Tl$_{2}$Cu$_{2}$MgO$_{4}$ [I4/mmm] by a study of an altermagnet's splitting in HSE06 (with r2SCAN+rVV10's k-mesh correction) (remark: from a coarse k-mesh) -> average altermagnetic splitting ⟨ΔE⟩ from HSE06 0.012 eV